Simulation summary

Crystal; Symmetry; System; Functional; Remark; Electronic density of states near the Fermi level (within about 0.4 eV) [states/eV per atom]
HfNbCoSi2; C2/m; -; BEEF-vdW; -; 0.614
211 MAX phase vanadium aluminum carbide; -; Pb atom occupying a vanadium lattice site, 25% Pb; SOGGA; doubtful: the cells may differ in a second way, such as a distortion that only some of them made, so their differences needn't come from the stated change; 0.546
Ca2Pd6Ge3; P31m; neutral Ge-on-Pd antisite (10-fold site), 33-atom cell; r2SCAN+SOC; -; 0.459
VTaCSe2; -; Br atom occupying a Se lattice site (next to 3 Ta) in a sheet, 12.5% Br; r2SCAN meta-GGA; -; 0.294